2H-AlN, lithium–vacancy complex (Li<sub>Al</sub>–v<sub>N</sub>), charge 0, spin 1/2, about Cs symmetry, nucleus: N with 4 Al at 1.84 to 1.93 Å, 3.14 Å from the atom with the most spin, mean of 2 alike; hybrid DFT (HSE06); ¹⁴N isotropic hyperfine coupling constant: 5.13 MHz; ¹⁴N anisotropic hyperfine constant b (A∥ = a + 2b): 1.38 MHz; C<sub>Q</sub>(¹⁴N): 0.40 MHz; EFG asymmetry (V<sub>xx</sub> − V<sub>yy</sub>)/V<sub>zz</sub>: 0.56; ∫(ρ↑ − ρ↓) dV over the atom's Voronoi cell: 0.027 electrons; s-orbital spin population in the atom's PAW sphere: 0.002 electrons